Computed values

- Na3Ni3AsO8 (space group P-1): r2SCAN+U CBM effective mass 2.50 m0
- Cs2TiBr4F2 (space group C2/m): r2SCAN+rVV10 CBM effective mass 5.00 m0
- monoclinic Cu1 O12 P3 Th2 (space group C2/c, no. 15): DFT (r2SCAN) CBM effective mass 3.80 m0
- orthorhombic Ba1 La2 Se4 (space group Pnma, no. 62): r2SCAN+rVV10 CBM effective mass 0.65 m0
- triclinic C32H28Br2N8O2 (space group P-1, no. 2): r2SCAN+rVV10 CBM effective mass 5.10 m0
- orthorhombic Co2 O3 (space group Pbcn, no. 60): r2SCAN+U CBM effective mass 3.60 m0
- monoclinic Mg2 O8 Ta2 V1 (space group C2/c, no. 15): r2SCAN+U CBM effective mass 4.00 m0
- RbMnSeCl6 (space group P1): r2SCAN+U+rVV10 CBM effective mass 4.20 m0
- monoclinic Cl4 Cs1 Na1 Zn1 (space group P2_1/m, no. 11): r2SCAN+rVV10 CBM effective mass 0.44 m0
- monoclinic Cd2 F8 Pd1 (space group C2/m, no. 12): DFT (r2SCAN) CBM effective mass 6.00 m0
- Rb2B2Se7 (space group C2/c): r2SCAN+rVV10 CBM effective mass 0.76 m0
- rhombohedral HoOF: DFT (r2SCAN) CBM effective mass 1.30 m0